Simulation summary

Compound, Symmetry, Case, Functional, Remark, Result
Ir, Fm-3m, Ru on Ir's site at the intrinsic stacking fault on (111), RPBE on r²SCAN geometries, not checked against measurements, segregation energy at the site closest to the fault plane (negative = bound) -0.069 eV
chlorine-passivated Si(100)-2×1 surface with a single Cl on every dimer atom, -, "surface Si atom (bonded to Cl and 2 Si, and to C of the adsorbate; 1.8 Å below the adsorbate-free surface's top heavy atom; one of 2 alike) beside reacted C2H4 (inserted into a surface Si-Si bond), 0.85 nm⁻² coverage", HSE06 ΔSCF on r²SCAN+rVV10 geometries, other products may be lower, "Si 2p3/2 binding energy (referenced to the vacuum level of the adsorbate-free surface, calibrated to one measured line) 105.97 eV; ΔBE(Si 2p3/2) vs. the substrate peak 0.90 eV"
bixbyite In2O3, Ia-3, "Bi on In's site, on the 24d site with 6 O neighbours at a mean 2.19 Å", r²SCAN with HSE06 band edges, such peaks were too low in GaN, photoluminescence peak energy for radiative recombination of a valence-band hole with the defect in charge state +1 0.79 eV
"In-Ga-Zn oxide (amorphous, 10:1:1 metal atomic ratio)", -, "O atom (neighbours Zn at 1.94 Å (which has 4 O), Ga at 1.99 Å (5 O), In at 2.19 Å (6 O), In at 2.37 Å (6 O); 1.52 Å from the defect) at an O vacancy (charge +2; the missing O was bonded to 3 In and 1 Zn; nearest metals Zn at 2.1 Å, In at 2.2 Å, In at 2.3 Å, In at 2.3 Å and Ga at 3.4 Å)", r2SCAN meta-GGA, "not checked against measurements; a learned potential made the glass; without the cell's charged background, about 0.2 eV higher per unit of positive charge; with the core hole its sign may differ", "initial-state ΔBE(O 1s) vs. the O mean in the defect-free film 0.36 eV; O 1s binding energy shift without final-state effects, relative to the same atom in the absence of the defect 0.84 eV"
"In-Ga-Zn oxide (amorphous, 1:1:2 metal atomic ratio)", -, "O atom (bonded to 1 In and 3 Zn; 2.99 Å from the defect) at interstitial H (charge -1; as H on metal; nearest metals Zn at 1.7 Å, Zn at 1.7 Å, Zn at 2.7 Å, In at 2.9 Å and Zn at 3.0 Å)", LAK on r²SCAN geometries, such values missed their lab check; a learned potential made the glass; usually not the lowest form at this charge, ¹⁷O NMR quadrupolar coupling parameter C_Q 2.32 MHz
amorphous Ga2O3, -, "Ga atom (neighbours O at 1.82, 1.89, 1.95, 2.04 and 2.04 Å; nearest metal Ga at 3.11 Å; 2.0 Å from the defect) at an O vacancy (charge +2; the missing O was bonded to 3 Ga; nearest metals Ga at 1.7 Å, Ga at 2.0 Å, Ga at 2.0 Å, Ga at 3.0 Å and Ga at 3.5 Å)", HSE06 ΔSCF on r²SCAN geometries, "not checked against measurements; a learned potential made the glass; includes a lasting rearrangement of the glass; without the cell's charged background, about 0.2 eV higher per unit of positive charge", ΔBE(Ga 2p) relative to the Ga mean in the defect-free film 0.20 eV
α-Al2O3, R-3c, "C on Al's site next to C on O's site, charge -1, atom: C with 1 C at 1.32 Å and 3 Al at 1.94 to 2.08 Å, part of the defect", PBEsol ΔSCF on r²SCAN geometries, "such values missed their lab check; less sure, as charge may have moved towards the hole", C 1s core-level binding energy shift relative to substitutional C on the Al site in charge state +1 -9.91 eV
"e + Ru(CO)2(PF3) → PF3 + Ru(CO)2+ + 2e (dissociative ionization, gas phase)", -, -, PBE0-D3(BJ)//ωB97X-D3(BJ), not checked against measurements, thermodynamic energy threshold E_thr at 0 K 9.09 eV
"SiH2(SiH3)-SiH3 + 2 HF (aqueous Si–Si cleavage, Si cluster model)", -, "3 extra explicit H2O, [preassociated etchant] = 1 M, direct route, no adduct", DLPNO-CCSD(T)/CBS//B3LYP-D4 plus ωB97M-V/SMD solvation, this method missed its lab check, "effective activation Gibbs energy at 25 °C (maximum rise above the lowest preceding minimum, reactants included) 136.9 kJ/mol; lg(k/s⁻¹) per bond from Eyring theory at 25 °C and c(preassociated etchant) = 1 mol/L -11.2"
gaseous SiCl(NH2)3⁻, -, "doublet, in loosely held pieces, anion of: triaminochlorosilane", ωB97X-D3(BJ), the ion is at best metastable, Si–Cl separation 3.967 angstrom; distance between the closest pair of silicon and nitrogen atoms 1.712 angstrom
W(CO)3(PH3)⁻ + CO channel of dissociative attachment to W(CO)4(PH3) in the gas phase, -, -, r²SCAN-D4//ωB97X-D3(BJ), not checked against measurements, thermodynamic energy threshold E_thr at 0 K 0.48 eV
gas-phase F⁺ formation via e⁻ + AlF → Al + F⁺ + 2e⁻, -, -, ωB97M-V//ωB97X-D3(BJ), not checked against measurements, thermodynamic energy threshold E_thr at 0 K 24.44 eV
"Si0.5Ge0.5(100)-(2×1), with one F on each dimer atom", -, "etch step (*Ge)SiF3 + F(g) → *Ge• + SiF4(g) (F• breaking the last Si-Ge back bond, from the Si side; once the site has reacted with 2 F2), at a site where one Si atom starts bonded to F at 1.56, F at 1.59, F at 1.59, Ge at 2.36 Å, 1.22 nm² cell", RPBE//r²SCAN+rVV10, r2SCAN+rVV10 missed its lab check on barriers; its electronic state is in doubt; no saddle was found; one random arrangement of the alloy; semilocal DFT tends to lower or remove radicals' barriers, largest cumulative energy rise from any state to a later one on the reaction and desorption pathway 0.00 eV
"hydrogen interstitial defect in a-In-Zn-O, In/Zn = 1/5", -, "E_F at CBM, ½H2 as reference state, 150-atom structure no. 3", HSE06 hybrid DFT, "a learned potential made the glass; the activation energy is too high, to judge by measurements", "formation energy of the most stable site plus percolation barrier for migration, charge +1 0.13 eV"
a-InGaZnO4 cooled at a rate of 3 × 10¹² K/s, -, "O atom (bonded to 1 In, 1 Ga and 1 Zn at 1.81 to 2.20 Å), melt-quench model no. 1, without defects", r²SCAN with semicore states, "such values missed their lab check; a learned potential made the glass; the sign means little, as η is near 1", ¹⁷O NMR quadrupolar coupling parameter C_Q 4.56 MHz
m-ZrO2, -, "hydrogen in an interstitial position complexed with nitrogen on the oxygen site (H_i–N_O), charge state 0, 3-fold coordinated O site, C1 symmetry", r2SCAN meta-GGA, -, "H···A distance (A = nearest acceptor faced by the defect H, here O) 2.149 angstrom; length of the defect's N-H bond 1.024 angstrom; total magnetic moment (spin contribution) 0 Bohr magnetons"
zinc-blende GaAs, F-43m, "chlorine on the arsenic site (Cl_As), charge +2, atom: As with 4 Ga at 2.41 to 2.48 Å, 4.1 Å from the defect", PBEsol ΔSCF on r²SCAN geometries, such values missed their lab check; one k-point can split like atoms by about 0.3 eV, ΔE_B(As 3d) relative to the perfect crystal 0.50 eV
activated complex in the gas-phase addition reaction between WO2Cl2 and Si2H6 that gives WO(SiH3O)(SiH3)Cl2, -, on the singlet potential energy surface, ωB97X-D3(BJ), -, breaking Si-Si bond distance 2.59 angstrom; Mayer bond index of the cleaving Si–Si bond 0.58; W-Si distance (forming bond) 2.75 angstrom; Mayer bond order between the bond-forming W and Si atoms 0.47; Si-O distance (forming bond) 2.05 angstrom; Mayer bond order between the bond-forming Si and O atoms 0.45
"silicon nitride Si-N scission by HF2⁻ with NH4⁺ (aqueous, cluster model Si(NHSiH3)2F-NHSiH3)", -, "microsolvated by 3 additional H2O, c(preassociated etchant) = 1 mol/L, associative path", ωB97M-V/SMD//B3LYP-D4, this method missed its lab check, "Gibbs free energy of the reactant complex relative to the separated reactants at 25 °C 29.5 kJ/mol; ΔG of TS1 for Si-F bond formation at 25 °C with respect to the separate reactants 49.1 kJ/mol; Gibbs free energy of the first intermediate (adduct) relative to the separated reactants at 25 °C 16.7 kJ/mol; TS2 free energy vs. free reactants (2 H transfers, 25 °C) 29.0 kJ/mol; relative Gibbs energy of the adduct INT2 (25 °C, separated reactants as zero) -0.6 kJ/mol; Gibbs free energy of TS3 (Si-N bond cleavage) relative to the separated reactants at 25 °C 18.7 kJ/mol"
amorphous SiO2 with 4.1 OH per nm², -, "reaction SiMe3(NHSiMe3) → hmds* + H* (by N-H scission, opening one of the surface's Si-O bonds; SiMe3(NHSiMe3) = hexamethyldisilazane), 1.45 nm² cell", r²SCAN+rVV10, one patch of a glass that a learned potential made; the slab has a lower form, net Bader charge of the reacting Si atom at the TS 3.31 e; net Bader charge of the reacting O atom at the TS -1.56 e; net Bader charge of the reacting N atom at the TS -2.22 e; net Bader charge of the reacting H atom at the TS 0.56 e
"amorphous MoO3 with an OH density of 4.1 nm⁻², as a model of native Mo oxide", -, "tetrakis(ethylmethylamido)hafnium adsorbed, A = 1.46 nm² per cell", r²SCAN+rVV10, an electron probably moves on adsorption; one patch of a glass that a learned potential made, nearest-neighbour distance from the molecule's Hf to surface O 2.19 angstrom; maximum Hf-N bond elongation upon adsorption 4 %; net charge of the adsorbed molecule by Bader charge analysis 0.96 e
4H-SiC, P63mc, "nitrogen on the carbon site complexed with boron on the carbon site (N_C–B_C), lowest-energy configuration for each charge state", HSE06 hybrid DFT, not checked against measurements, "relaxation volume of the defect with charge +1, electron chemical potential at the VBM 1.9 Å3; relaxation volume for q = +1, E_F at the CBM 2.3 Å3; linear strain dependence of the formation energy under in-plane biaxial tension on (001), defect charge +1, Fermi level pinned at the valence band edge -50 meV/%; strain derivative of the defect formation energy for uniaxial stress along [100] (tensile strain positive), charge state +1, E_F at the VBM, minimum over defect orientations -50 meV/%; upper limit over orientations of the formation energy vs. tensile strain slope, uniaxial stress along [100], charge +1, Fermi energy at the valence band edge 40 meV/%"
gas-phase ion-pair formation e⁻ + SnH2Me2 → SnHMe2⁺ + H⁻ + e⁻, -, -, CCSD(T)//ωB97X-D3(BJ), not checked against measurements, thermodynamic energy threshold E_thr at 0 K 9.25 eV
gaseous NH2Cl, -, name: chloroamine, ωB97M-V//ωB97X-D3(BJ), -, Cl-centred 3p character of the orbital holding the additional electron in the fragmented anion 93 %; N-centred 2p character of the orbital holding the additional electron in the fragmented anion 6 %; RMS orbital radius r_rms of the additional electron in the fragmented negative ion 1.5 angstrom
the reaction CH3CO* → CH2CO* + H* on Co(0001), -, -, harmonic transition-state theory on RPBE//rev-vdW-DF2, -, "log₁₀ of the forward rate constant k_f (s⁻¹) at 200 °C 4.6; log₁₀ of the forward rate constant k_f (s⁻¹) at 300 °C 6.0; log₁₀ of the forward rate constant k_f (s⁻¹) at 400 °C 7.0; common logarithm of the rate constant of the back reaction in s⁻¹ per site, at 300 °C and unit coverages 8.4"
charge-compensated Gd/Sc co-doped polar orthorhombic Hf0.5Zr0.5O2 (Pca2_1) with Gd on 3.12% and Sc on 3.12% of cation sites and vacancies on 1.56% of O sites, -, "cell and ions relaxed to zero stress, single Hf15Zr15GdScO63 SQS cell", HSE06 hybrid DFT, not checked against measurements, "K_VRH 210 GPa; isotropic aggregate shear modulus, (G_V + G_R)/2 105 GPa"
reaction cyclo[C(CH(CH3)2)CHCH2C(CH3)CHCH]* → cymene* + H* on Ru(10-11), -, cymene: p-cymene, harmonic transition-state theory on optB88-vdW//rev-vdW-DF2, the same calculation in rev-vdW-DF2 missed its lab check on barriers; the saddle is mainly another motion than the bond's breaking, "log₁₀ of the forward rate constant k_f (s⁻¹) at 200 °C 8.8; log₁₀ of the forward rate constant k_f (s⁻¹) at 300 °C 9.6; log₁₀ of the forward rate constant k_f (s⁻¹) at 400 °C 10.1; common logarithm of the rate constant of the back reaction in s⁻¹ per site, at 300 °C and unit coverages 2.1"
surface reaction between Al(CH3)3Cl* and Rh(PF3)2* giving Rh(CH3)(PF3)2* and Al(CH3)2Cl* on rhodium (111), -, -, harmonic transition-state theory on rev-vdW-DF2, "this method missed its lab check on barriers; a lower path, on which other bonds change too, may exist; only an estimate, as no saddle converged", "common logarithm of the rate constant of the back reaction in s⁻¹ per site, at 300 °C and unit coverages -1.6"
reaction Al(C2H5)2(Cp)* → Al(C2H5)2* + (Cp)* on Al/Co-terminated CoAl(110), -, -, RPBE//rev-vdW-DF2, this method puts whole depositions too far uphill, reaction energy at infinite separation of the adsorbed species 0.06 eV
TiSi2, Fddd, "O bound to the Ti vacancy, O coordinated by 2 Si", r2SCAN meta-GGA, "rough, from a coarse k-mesh", defect relaxation volume 1.9 Å3
beryllium-doped wurtzite ZnO (4.17% of cation sites), -, "cell and ions relaxed to zero stress, single Zn46Be2O48 SQS cell", HSE06 hybrid DFT, not checked against measurements, kt² 6.7 %
single Mg atom on freestanding 1H-MoSe2 monolayer with an Se divacancy formed by removing the top and bottom Se atoms of one column, -, saddle-point geometry for through-sheet diffusion, r²SCAN+rVV10, -, sheet distortion energy (E_dist) 3.57 eV